Computed values

compound & symmetry & method & result & observed \\
\hline
LaMn$_{2}$P$_{2}$ & I4/mmm, tetragonal & r²SCAN & Mn quadrupolar coupling constant C$_{Q}$ (absolute value) 17.7 MHz; highest ν$_{NQR}$(Mn) 5.30 MHz; EFG tensor eigenvalue V$_{zz}$ for P -0.30 ×10²¹ V/m²; (V$_{xx}$ − V$_{yy}$)/V$_{zz}$ at the P site 0.00 & - \\
lead arsenite & P2$_{1}$/c, monoclinic & r²SCAN & energy above the hull (EAH) 0.0 meV per atom; atomisation energy per atom 4.19 eV per atom; ρ 5.73 g/cm3; E$_{form}$ (SOC) -1.297 eV per atom & PbAs2O4 (phase not stated): density 5.85 g/cm³ (298 K) \\
Sr$_{2}$Rh$_{3}$AgSn$_{4}$ & P$\bar{4}$m2, tetragonal & r²SCAN & ε′(633 nm) -6.6; absorptive part ε$_{2}$ of the complex permittivity for 633 nm light 11 & - \\
CaHCl2 & C2/m & HSE & calculated lowest direct bandgap 7.31 eV; calculated E$_{g}$^SOC 7.13 eV & - \\